{"compound": "lanthanum iridium oxide (La6IrO12)", "space_group": "No. 148", "method": "DSH", "remark": "doubtful", "theoretical largest energy gap near the Fermi level [eV]": 3.077}
{"compound": "Fe-Co compound Fe3Co", "space_group": "No. 129", "method": "PBEsol", "remark": "without LO-TO splitting", "top zone-centre optical mode [cm⁻¹]": 317}
{"compound": "Zn4SbPN6", "space_group": "No. 8", "method": "PBEsol", "total (electronic + ionic) dielectric constant": 12.1}
{"compound": "ScGe", "space_group": "Pnma", "system": "(001) surface, 8.1 Å film", "method": "HSE06", "vacuum work function [eV]": 3.88}